Computed values

Formula & Symmetry & Case & Functional & Remark & Result \\
\hline
polar Pca2₁ phase of ZrO2 with 6.25 cat.% Y and 6.25 cat.% Nb & - & (001) layer under equibiaxial strain of +2%, one Zr28Y2Nb2O64 special quasi-random cell, domain-wall-free switching with interchange of spacer and polar sublayers & DFT-LDA & the same calculation in r2SCAN+rVV10 missed its lab check; real films switch at far lower fields & intrinsic coercive field from the path's steepest slope (forward) 23.0 MV/cm; intrinsic coercive field from the path's steepest slope (backward) 27.6 MV/cm \\
gas-phase dissociative electron attachment e⁻ + PMe2(tBu) → PMe(tBu) + CH3⁻ & - & - & B2GP-PLYP-D3(BJ)//ωB97X-D3(BJ) & not checked against measurements & thermochemical threshold energy at 0 K 3.07 eV \\
IGZO (ZnInGaO4) & R3m & Be-for-Zn substitution, ordered structure, neutral charge state & HSE06 (partly with r2SCAN force constants) + T-matrix & not checked against measurements; the real, disordered material conducts heat much less well & lowest resonant phonon-scattering frequency (sharp or broad, from the scattering phase shifts) 3.1 THz \\
2H-aluminium nitride & - & Zn-for-Al substitution, charge +1, spin 1, about Cs symmetry, nucleus: Al with 4 N at 1.88 to 1.89 Å, 3.74 Å from the atom with the most spin, mean of 2 alike & r2SCAN on HSE06 geometries & - & quadrupole coupling eQVzz/h of ²⁷Al -1.88 MHz; net spin on the atom (in its Voronoi cell) 0.004 electrons \\